Calculated properties

When GeSiO4 (Pc) is calculated with DFT-LDA, the lattice parameter a is 4.974 angstrom, the lattice parameter b is 5.031 angstrom and the c is 8.527 angstrom.
We ran r2SCAN+rVV10 on VMoO2 (P-3m1) (remark: doubtful) and found that its D(E) averaged from about 0.4 eV below to about 0.4 eV above E_F is 0.542 states/eV per atom.
When Ru8Ge2BP (I4mm) is calculated with revTPSS, the computed energy band gap is 0.00 eV.
When the (0001) facet of GdCl3 (gadolinium trichloride) (P63/m) (6.1 Å slab) is calculated with GGA-PBE, the γ_surf is 0.35 J/m².
We ran HSE06@PBE on Zn_Mg in cubic perovskite potassium trifluoromagnesate (1-in-8 replacement) and found that its computed maximum gap around the Fermi energy is 9.050 eV and its computed ε(lowest unoccupied) − ε(highest occupied) is 9.050 eV.
When a sheet of WSSe (Cm) (3 layers) is calculated with rev-vdW-DF2 (remark: doubtful), the E_vac − E_CBM is 3.99 eV.
We ran HSEsol on the (1 0 1) SrBaH4 surface (P4/mmm) (7.1 Å slab) and found that its computed direct band gap is 2.880 eV.
When the (0 0 1) Al2Cu surface (P2/m) (19.6 Å slab) is calculated with GGA-PBEsol, the avg. NN distance r_NN is 2.610 angstrom, the height difference between the highest and lowest nuclei in the film is 17.81 angstrom and the shortest interatomic distance is 2.580 angstrom.
We ran SevenNet-l3i5 (machine-learned potential) on Nb_Lu in Lu2CoAl8 (Cmmm) (1-in-6 replacement) and found that its ΔE_sub is 0.47 eV.
We ran RPBE on the (1 1 0) 3C-carborundum surface (F-43m) (H-capped slab of thickness 4.7 Å) and found that its E_vac − E_CBM is 2.25 eV.
We ran GGA-PBEsol on Au2PbPSb (Amm2) and found that its heat of formation is 0.06 eV atom⁻¹.
When LaPt2GeSi (Pmm2) is calculated with r²SCAN (remark: doubtful: it includes the strain energy of another functional's geometry), the heat of formation is -1.11 eV atom⁻¹.
We ran MACE-MPA-0 (machine-learned potential) on Ga4TaNb3O16 (I-42m) and found that its heat of formation is -2.43 eV atom⁻¹.
We ran GGA-PBEsol on the (11-20) In2GaP3 surface (P3m1) (4.1 Å slab) and found that its γ_surf is 0.57 J/m².
When CdHgZnTe3 (P3m1) is calculated with GGA-PBE, the computed ε(lowest unoccupied) − ε(highest occupied) is 0.033 eV and the computed maximum gap around the Fermi energy is 0.264 eV.
We ran r²SCAN on Te_P in Al3NPAs (P3m1) (1-in-4 replacement) and found that its lattice parameter a is 3.711 angstrom, its c is 9.161 angstrom, its doped-site bond distance d_avg, averaged over the 4 nearest neighbours is 2.603 angstrom and its ΔV/V (per-atom volumes) is 3.658 %.